Simulation summary

With GGA-PBEsol, we obtain for Hf$_{0.5}$Zr$_{0.5}$O$_{2}$:(Ga,Ta) in the polar Pca2₁ phase, on 12.5% and 12.5% of cation sites respectively (zero pressure, single Hf$_{12}$Zr$_{12}$Ga$_{4}$Ta$_{4}$O$_{64}$ SQS realization, uniform (no nucleation or domain walls) switching via Pbcm with through-plane O displacement past the cations) (remark: the same calculation in r2SCAN+rVV10 missed its lab check; real films switch at far lower fields) an ideal coercive field from the steepest point of the switching energy profile, forward of 14.1 MV/cm and a homogeneous-switching coercive field from the path's steepest slope, backward of 14.8 MV/cm.
With r2SCAN+rVV10//rev-vdW-DF2, we obtain for CH$_{3}$CH$_{2}$CH$_{2}$CH$_{3}$* dissociation into CH$_{3}$CH$_{2}$CH$_{2}$CH$_{2}$* and H* on the Si-terminated C49-TiSi$_{2}$(021) surface (a < c < b) (remark: the same calculation in rev-vdW-DF2 missed its lab check) an E$_{a}$ from the adsorbed reactant of 1.64 eV and a transition-state energy referenced to the vapour-phase reactant of 1.29 eV.
With DD-PBE0 on HSE06 geometries, we obtain for Cu$_{\mathrm{Ga}}$ in GaN (charge -1, spin 1/2, about Cs symmetry, nucleus: Ga with 4 N at 1.92 to 1.96 Å, 3.17 Å from the atom with the most spin, mean of 3 alike) (remark: the isotropic part lacks core polarization) an isotropic hf interaction constant a of ⁶⁹Ga of 15.9 MHz and a b(⁶⁹Ga) (axial hf term, A∥ = a + 2b) of 2.45 MHz.
With ωB97M-V//r2SCAN+rVV10, we obtain for the reaction O-H* + Ru(cymene)(chd) → O-Ru(chd)(cymene·H)* (Ru(cymene)(chd) = (1,3-cyclohexadiene)(p-cymene)ruthenium) on amorphous HfO$_{2}$ with 6.7 OH/nm² (1.19 nm² surface unit cell) (remark: r2SCAN+rVV10 missed its lab check on barriers; a lower path may exist; one patch of a glass that a learned potential made) an activation barrier relative to the adsorbed state of 2.22 eV and an apparent barrier (transition state vs. separated reactants) of 0.60 eV.
Calculations on an adsorbed layer of NH on Si-terminated NbSi$_{2}$(10-12) (1.53 nm² surface supercell) with r2SCAN+rVV10//rev-vdW-DF2 (remark: not checked against measurements; the surface itself rearranges; lies above a mixture of thinner and denser layers in rev-vdW-DF2) yield a mean formation energy per adsorbate at 11.7 per nm², against NH$_{3}$(g) and H$_{2}$(g) of -0.58 eV.
With r2SCAN molecular dynamics, we obtain for the Si knock-on in Si in Fd-3m (E$_{PKA}$ = 20.6 eV, one run, T = 0 K, 144 atoms, CN = 4 (Si), initial velocity along [1 0.28 0.54], 26° off the PKA→bonded neighbor vector, impact parameter b = 1.0 Å to Si 2.1 Å ahead) a kinetic energy of the primary knock-on atom at 3.82 fs of 18.85 eV, a kinetic energy of the primary knock-on atom at 4.8 fs of 17.72 eV, a kinetic energy of the primary knock-on atom at 8.02 fs of 12.46 eV, a kinetic energy of the primary knock-on atom at 12.01 fs of 7.71 eV, a kinetic energy of the primary knock-on atom at 16.74 fs of 6.90 eV and a kinetic energy of the primary knock-on atom at 24.54 fs of 5.72 eV.
Calculations on one N atom replacing one O atom in amorphous In-Ga-Zn oxide (In:Ga:Zn atomic ratio 1:2:1) (per-site values, averaged) with HSE (remark: a learned potential made the glass; not checked against measurements, and a related check on crystals missed) yield a (-/+) charge transition level above the VBM of 1.76 eV.
Calculations on a substrate-free ZrO$_{2}$ film 4 cation layers thick, cut parallel to the (110) plane of the tetragonal P42/nmc crystal (hkl for a 3.6 × 3.6 × 5.2 Å cell, adsorbate-free, in-plane cell optimized, symmetry enforced, areas quoted as cleaved) with one-shot HSE06 on r2SCAN+rVV10 orbitals and geometries (remark: not checked against measurements; keeps its phase only while its symmetry is held) yield a surface energy σ (mean of both faces) of 1.91 J/m2 and a relative energy ΔE referenced to monoclinic P21/c bulk of 886.6 meV per cation.
Calculations on the reaction CHCNH2* → CCNH2* + H* on Co(0001) with optB88-vdW//rev-vdW-DF2 (remark: the same calculation in rev-vdW-DF2 missed its lab check) yield an E$_{a}$ from the adsorbed reactant of 0.93 eV and a transition-state energy referenced to the vapour-phase reactant of -2.05 eV.
With r2SCAN+rVV10, we obtain for In-doped layered hexagonal Al$_{0.67}$Sc$_{0.33}$N (16.7% of cation sites, layers held flat) (zero stress, one Al$_{24}$Sc$_{16}$In$_{8}$N$_{48}$ special quasirandom structure (SQS)) (remark: not checked against measurements) a unit-cell parameter a of 3.499 angstrom and a unit-cell edge c of 4.422 angstrom.
Calculations on the gas-phase dissociative ionization e⁻ + AlHMe2 → AlMe2⁺ + H + 2 e⁻ with B2GP-PLYP-D3(BJ)//ωB97X-D3(BJ) (remark: not checked against measurements) yield an E$_{th}$ (thermochemical, 0 K) of 9.64 eV.
Calculations on CH3CHCH2 adsorbed on Co/Si-terminated CoSi2(110) with r2SCAN+rVV10//rev-vdW-DF2 (remark: the same calculation in rev-vdW-DF2 missed its lab check on binding energies) yield a harmonic-oscillator adsorption free energy at 10 Pa, 200 °C of -0.17 eV, a harmonic-oscillator adsorption free energy at 10 Pa, 300 °C of 0.10 eV and a harmonic-oscillator adsorption free energy at 10 Pa, 400 °C of 0.38 eV.
Calculations on vacancies created by randomly removing Si atoms in Mo$_{3}$Si in Pm-3n (Si-site fraction 25%, overall site fraction 6.2/100) with GGA-PBEsol yield a density of 9.18 g/cc and a volume change relative to the perfect crystal with the same number of lattice sites (uncertainty at least 0.5 percentage points) of -2.1 %.
Calculations on the dissociation of adsorbed TiBr into adsorbed Ti and Br on the Al-terminated γ-TiAl(110) surface with rev-vdW-DF2 (remark: this method missed its lab check) yield an E$_{a}$ from the adsorbed reactant of 0.90 eV.
With r2SCAN+rVV10, we obtain for the reaction C4H11O3Si* + H* → Si(nBu)(OH)3 at a full inhibitor layer of butyltrihydroxysilane (bound by Si(nBu)(OH)3 + H* → SiC4H11O2* + H2O; 2.8 per nm²) on amorphous SiO2 with 4.1 OH per nm² (1.45 nm² cell) (remark: this method missed its lab check on layers' densities and losses; a higher saddle may lie on the way; one patch of a glass that a learned potential made; the saddle covers only part of the step; the slab has a lower form) an energy barrier of 1.84 eV.
With RPBE on r2SCAN geometries, we obtain for the generalized stacking fault at half of the 1/6[11-2] displacement on (111) in a random fcc Cu$_{0.917}$Si$_{0.083}$ alloy (segregation not included) (remark: not checked against measurements) a γ-surface energy of 123 mJ/m².
Calculations on N$_{2}$ as a molecular interstitial in an amorphous oxide with cation composition Ga:Zn = 1:5 (at a site next to a void, relaxing in charge state 0 to molecular N$_{2}$ with one N not bonded to any metal and the other bonded to Zn at 2.45 Å, Fermi level at the CBM, relative to N$_{2}$ gas) with r²SCAN (remark: a learned potential made the glass; not checked against measurements; without dispersion; one site in one model) yield a formation energy in charge state 0 of 0.22 eV.
With PBE0-D3(BJ)/SMD//B3LYP-D4, we obtain for the aqueous cleavage of the Si-C bond of Si(CH2SiH3)(OH)2-CH2SiH3 (a cluster model of SiC or SiCO) by water (3 further explicit waters, in pure water, direct path with no adduct) (remark: this method missed its lab check) a largest free energy barrier at 25 °C measured from the reactants or any preceding minimum of 181.7 kJ/mol and a log10 of the Eyring rate constant per bond (s⁻¹) in pure water at 25 °C of -19.0.
Calculations on S$_{\mathrm{N}}$ in BN in F-43m (net charge +1 per defect, number density 1 x 10^20/cm^3, scattering by free charge carriers excluded) with r2SCAN + T-matrix and Boltzmann transport (remark: this method missed its lab check on dopants that give free carriers; the defect's scattering is probably a little low) yield an average phonon-defect scattering rate at 3 THz due to force-constant changes only of 0.012 ns⁻¹, an average phonon-defect scattering rate at 4 THz due to force-constant changes only of 0.041 ns⁻¹, an average phonon-defect scattering rate at 6 THz due to force-constant changes only of 0.25 ns⁻¹, an average phonon-defect scattering rate at 8 THz due to force-constant changes only of 0.96 ns⁻¹, an average phonon-defect scattering rate at 12 THz due to force-constant changes only of 5.8 ns⁻¹ and an average phonon-defect scattering rate at 16 THz due to force-constant changes only of 32 ns⁻¹.
With PBE0-D3(BJ)//ωB97X-D3(BJ), we obtain for the gas-phase dissociative electron attachment e⁻ + InCpCl2 → InCpCl⁻ (rearranged) + Cl (remark: not checked against measurements) an E$_{th}$ (thermochemical, 0 K) of 0.64 eV.
With transition-state theory with Eckart tunneling on PW6B95-D3(BJ)//ωB97X-D3(BJ), we obtain for the gas-phase ligand exchange Ir(EtCp)(chd) + Al(CH3)3 → Ir(CH3)(chd) + Al(EtCp)(CH3)2 (chd: 1,3-cyclohexadiene) (remark: not checked against measurements; in ωB97M-V at 300 °C it's limited by the products' separation, so only an upper bound) a log10(k$_{∞}$/cm³ molecule⁻¹ s⁻¹) at 100 °C of -32.6, a log10(k$_{∞}$/cm³ molecule⁻¹ s⁻¹) at 200 °C of -27.4, a log10(k$_{∞}$/cm³ molecule⁻¹ s⁻¹) at 300 °C of -24.3 and a log10(k$_{∞}$/cm³ molecule⁻¹ s⁻¹) at 400 °C of -22.8.
With r2SCAN + SOC, we obtain for cubic Laves phase SrPd$_{2}$ (geometry optimized at the r²SCAN level) a ρ₀λ product (constant mean free path approximation) of 31.7 ×10⁻¹⁶ Ω m².
With r²SCAN, we obtain for LuCuSi in P6$_{3}$/mmc (geometry optimized at the r²SCAN level) a resistivity–mean free path product for transport along a, constant-λ approximation of 20.8 ×10⁻¹⁶ Ω m², a resistivity–mean free path product for transport along c, constant-λ approximation of 32.9 ×10⁻¹⁶ Ω m² and a ratio λ/⟨σ⟩ of mean free path to direction-averaged conductivity (constant λ) of 23.7 ×10⁻¹⁶ Ω m².
With r2SCAN-D4//ωB97X-D3(BJ), we obtain for the gas-phase dissociative ionization e⁻ + ZrMeF → ZrMe + F⁺ + 2 e⁻ (remark: not checked against measurements; a ground state's spin is unsure) an E$_{th}$ (thermochemical, 0 K) of 24.34 eV.
With LDA, we obtain for wz-Al$_{0.75}$Sc$_{0.25}$N with a cation-site La concentration of 2.08% (zero stress, one Al$_{35}$Sc$_{12}$LaN$_{48}$ special quasirandom structure (SQS)) (remark: the same calculation in r2SCAN+rVV10 missed its lab check) an electronic dielectric constant in the basal plane of 5.31 and an ε$_{zz}$^∞ (z ∥ c) of 5.53.
With transition-state theory on optB88-vdW//r2SCAN+rVV10, we obtain for the reaction [C5H14NSi]* + Hf(MeCp)2Me(OMe) → Me* + [C5H14NSi]Hf(MeCp)2(OMe)* (Hf(MeCp)2Me(OMe) = methoxo(methyl)bis(methylcyclopentadienyl)hafnium) at a full inhibitor layer of (dimethylamino)trimethylsilane (bound by SiMe3(NMe2) → SiC5H14N* + ½ H2; 1.9 per nm²) on bare Ru(0001) (1.57 nm² cell, gas at 10 Pa) (remark: not checked against measurements; from a constrained structure, not a true saddle; the product can fall back, so it assumes a further step that takes 1 s; with estimated vibrations) a log₁₀ of the net reaction rate per surface site (s⁻¹) at 150 °C, side reactions ignored of -21.9, a log₁₀ of the net reaction rate per surface site (s⁻¹) at 250 °C, side reactions ignored of -18.6 and a log₁₀ of the net reaction rate per surface site (s⁻¹) at 350 °C, side reactions ignored of -17.2.
With DD-PBE0, we obtain for N on O's site in amorphous In-Ga-Zn oxide (In:Ga:Zn = 3:1:1) (at an O site originally bonded to Ga at 1.83 Å, In at 2.07 Å, In at 2.20 Å, Fermi level at the conduction band minimum, against ½N2 and ½O2) (remark: a learned potential made the glass; not checked against measurements, and a related check on crystals missed; a single hole may be bound too weakly; one site in one model) a formation energy in charge state 0 of 4.47 eV.
With optB88-vdW//r2SCAN+rVV10, we obtain for tricarbonyl(trimethylenemethane)ruthenium adsorbed on a full inhibitor layer of aniline (bound by aniline → C6H6N* + ½ H2; 5.4 per nm²) on clean Cu(111) surface (1.48 nm² surface unit cell) (remark: not checked against measurements) a molecular E$_{ads}$, negative for exothermic adsorption of -0.46 eV.
With r2SCAN-D4/SMD//B3LYP-D4, we obtain for the aqueous cleavage of the Zr-O bond of Zr(OH)3-OSi(OH)3 (a cluster model of a silicate of Zr) by HF (3 further explicit waters, etchant at 1 mol/L, a path on which the metal first binds the new group) (remark: this method missed its lab check; includes the metal's uptake of water; the metal may hold too few waters; forms with a further bridge, which can be much lower, were left out) a free energy of the pre-reaction complex with respect to the isolated reactants at 25 °C of -50.2 kJ/mol, a relative Gibbs energy of TS1 (Zr-F formation, 25 °C, separated reactants taken as zero) of -15.1 kJ/mol, a G$_{rel}$ of the 1st intermediate (intact bond, new metal-bound group other than H2O, T = 25 °C, referenced to separated reactants) of -82.3 kJ/mol, a ΔG(TS2, 2 H transfers) vs. separated reactants at 25 °C of -42.4 kJ/mol, a ΔG(IM2) relative to isolated reactants (bond unbroken, new metal-bound group other than H₂O, T = 25 °C) of -46.4 kJ/mol and a Gibbs free energy of TS3 (Zr-O bond cleavage) relative to the separated reactants at 25 °C of -32.8 kJ/mol.
With r2SCAN with semicore states, we obtain for an In atom (bonded to 5 O at 2.01 to 2.32 Å) in amorphous phase of In-Ga-Zn-O with 2:3:1 cation stoichiometry (defect-free, melt-quenched sample 1) (remark: such values missed their lab check, which had only other elements; a learned potential made the glass) a ¹¹⁵In NMR quadrupolar coupling parameter C_Q of -233 MHz.
With PBEsol (partly with r2SCAN force constants) + T-matrix and Boltzmann transport, we obtain for F$_{\mathrm{P}}$ in InP (charge state 0, off-center F resembling a vacancy-interstitial pair, defect density 1e20 cm⁻³) (remark: the same calculation in r2SCAN missed its lab check; rough, as an atom is too loosely held to be harmonic) an average mass-only phonon-defect scattering rate at 0.5 THz of 0.00064 ns⁻¹, an average mass-only phonon-defect scattering rate at 1 THz of 0.013 ns⁻¹, an average mass-only phonon-defect scattering rate at 1.5 THz of 0.14 ns⁻¹, an average mass-only phonon-defect scattering rate at 2 THz of 0.53 ns⁻¹ and an average mass-only phonon-defect scattering rate at 3 THz of 0.071 ns⁻¹.
With ωB97M-V//ωB97X-D3(BJ), we obtain for the gas-phase dissociative ionization e⁻ + RhCp(N2) → RhCp⁺ + N2 + 2 e⁻ (remark: not checked against measurements; a ground state's spin is unsure) an E$_{th}$ (thermochemical, 0 K) of 7.20 eV.